Simulation summary

Task: estimate the DD-RSH-CAM result for Mn on Zr's site in HfZrO4 (Cmmm).
Answer: nearest-neighbor Mn-O distance (charge state 0) 1.95 Å, off-center distance of the Mn dopant, charge state 0 0.01 Å, nearest-neighbor Mn-O distance (charge state -1) 2.00 Å, off-center distance of the Mn dopant, charge state -1 0.00 Å, nearest-neighbor Mn-O distance (charge state -2) 2.18 Å and off-center distance of the Mn dopant, charge state -2 0.00 Å

Q: What does r²SCAN give for interstitial Mn in HfSiO4 (I41/amd)?
A: The nearest-neighbor Mn-O distance (charge state +4) is 1.86 Å, the nearest-neighbor Mn-O distance (charge state +3) is 1.84 Å, the nearest-neighbor Mn-O distance (charge state +2) is 1.96 Å, the nearest-neighbor Mn-O distance (charge state +1) is 2.00 Å, the nearest-neighbor Mn-O distance (charge state 0) is 2.01 Å and the nearest-neighbor Mn-O distance (charge state -1) is 1.97 Å.